According to GGA-PBEsol, Sr₃Ca₂Al₅Sn [P6̄m2, no. 187] has a formation energy of -0.4 eV per atom.